Computed values

Crystal & Symmetry & Method & Bulk modulus K [GPa] \\
\hline
CuRh₂Te₄ (copper rhodium telluride) & C2/m & r2SCAN+rVV10 & 82 \\